With RPBE ΔSCF on r²SCAN+rVV10 geometries, we obtain for a surface Ru atom (bonded to 9 Ru, and to F of the adsorbate; level with the adsorbate-free surface's top heavy atom; one of 3 alike) beside reacted SF4 (split into F3S (on Ru) and F (on Ru)) on bare Ru(0001) surface (coverage 0.99 × 10¹⁴ cm⁻²) (remark: its lab check passed, but had no case like this; other products may be lower) an EB(Ru 3d5/2) (EF = 0, calibrated to one experimental line) of 279.73 eV and a ruthenium 3d5/2 core-electron binding energy shift (ΔCEBE) from the same level in the substrate of -0.26 eV.